Simulation summary

CoNi2GeSi2 (Pm) | PBEsol | lattice parameter a 4.728 Å | b-axis lattice constant 3.202 Å | lattice parameter c 9.249 Å | theoretical density 7.236 g/cc | average nearest-neighbour interatomic distance 2.329 Å | β (conventional cell) 90.02 °
Ga4Se3S (P3m1) | PBE+D3(BJ) | lattice parameter a 3.737 Å | lattice parameter c 15.73 Å | theoretical density 4.781 g/cc | average nearest-neighbour interatomic distance 2.444 Å | min. Ga–1NN distance 2.394 Å | longest Ga–X distance (X = first-shell neighbor) 2.472 Å
AlBN2 (R3m) | PBEsol | lattice parameter a 2.847 Å | lattice parameter c 14.01 Å | theoretical density 3.333 g/cc | average nearest-neighbour interatomic distance 1.642 Å
LiNa4F5 (R-3m), +0.5% uniaxial strain along [0001] | PBEsol | lattice parameter a 3.192 Å | lattice parameter c 39.61 Å | theoretical density 2.764 g/cc | average nearest-neighbour interatomic distance 2.254 Å | min. Na–1NN distance 2.298 Å | longest Na–X distance (X = first-shell neighbor) 2.299 Å
Pt2PdNiSi4 (Pm), at 12 GPa | PBE | lattice parameter a 5.423 Å | b-axis lattice constant 3.445 Å | lattice parameter c 5.852 Å | theoretical density 10.14 g/cc | average nearest-neighbour interatomic distance 2.359 Å
Re2CaBaH18 (P-3m1), +1.2% uniaxial strain along [0001] | PBE | lattice parameter a 5.028 Å | lattice parameter c 9.385 Å | theoretical density 4.590 g/cc | average nearest-neighbour interatomic distance 1.783 Å | min. H–1NN distance 1.673 Å | longest H–X distance (X = first-shell neighbor) 2.066 Å
Cu2TiSc (P4/mmm), -2.4% biaxial strain in the (001) plane | PBEsol | lattice parameter a 3.044 Å | lattice parameter c 6.467 Å | theoretical density 6.096 g/cc | average nearest-neighbour interatomic distance 2.645 Å | min. Cu–1NN distance 2.595 Å | longest Cu–X distance (X = first-shell neighbor) 3.044 Å
CdBeSi2P4 (I-4), at 4 GPa | PBE | lattice parameter a 5.316 Å | lattice parameter c 10.38 Å | theoretical density 3.413 g/cc | average nearest-neighbour interatomic distance 2.237 Å | min. P–1NN distance 2.183 Å | longest P–X distance (X = first-shell neighbor) 2.480 Å